Computed values

1. rhombohedral SrAl2Sb2O7 (space group R32, rhombohedral): r2SCAN rms displacement at 298 K (O, c) 0.117 Å, rms displacement at 298 K (O, perpendicular to c) 0.108 Å
2. Co6NiPt12 (space group R-3): r²SCAN + spin-orbit coupling orbital moments (spins along c, Co) 0.048 μB, orbital moments (spins along c, Ni) 0.027 μB, orbital moments (spins along a, Co) 0.066 μB
3. GaAlS3 (space group Cmc21): r²SCAN+rVV10 rms displacement along one axis at 298 K (Ga) 0.094 Å, rms displacement along one axis at 298 K (Al) 0.093 Å, rms displacement along one axis at 298 K (S) 0.089 Å
4. orthorhombic calcium copper gold nitride (Ca4CuAuN2) (space group Amm2, orthorhombic), 197Au Mössbauer effect: r2SCAN quadrupole splitting (Au) -2.22 mm/s, field gradient Vzz (Au) -20.4 ×10²¹ V/m², field gradient's asymmetry (Au) 0.42
5. herbertsmithite (Cu3Zn(OH)6Cl2), temperature: 300 K: r2SCAN median lifetime (heat carriers) 11 ps
6. NiPdPtZn (space group I-4m2): r²SCAN + spin-orbit coupling magnetic anisotropy constant 1.55 MJ/m³, magnetic anisotropy energy 0.52 meV per magnetic atom, magnetic anisotropy field 14 T, magnetic hardness parameter 4.92, bound on the energy product 16 kJ/m³
7. CaIrIn3Ga (space group Pmma), 193Ir Mössbauer spectrum: r2SCAN quadrupole splitting (Ir) -0.45 mm/s, field gradient Vzz (Ir) -2.69 ×10²¹ V/m², field gradient's asymmetry (Ir) 0.69
8. rhombohedral BaTiO3 (space group R3m, rhombohedral), nickel interstitial: r²SCAN with HSE06 band edges (remark: further charges may be stable) transition level below conduction band (+1/0) 0.05 eV
9. Sc2MnInC (space group P4/mmm): r2SCAN Neel temperature 1010 K, Curie Weiss temperature -223 K, slowest magnon speed 51 km/s
10. orthorhombic YIrZn intermetallic (space group Cmcm, orthorhombic): r2SCAN field gradient Vzz (Ir) 15.5 ×10²¹ V/m², field gradient's asymmetry (Ir) 0.85, quadrupole coupling size (Ir) 307 MHz, highest NQR line (Ir) 171 MHz
11. SrMnIrAs2 (space group I-4m2): r²SCAN + spin-orbit coupling magnetic anisotropy constant 5.68 MJ/m³, magnetic anisotropy energy 3.6 meV per magnetic atom
12. tetragonal ordered CuGa0.5Al0.5Se2 (space group I-42m, tetragonal), substitutional samarium on the copper site: HSE06 (remark: further charges may be stable; 4f levels left out) transition level above valence band (+2/0) 1.03 eV, transition level below conduction band (+2/0) 0.34 eV